{"compound": "RhRu2", "space_group": "No. 15", "method": "GGA-PBEsol", "remark": "doubtful", "orientationally averaged unscreened plasma frequency [eV]": 6.352}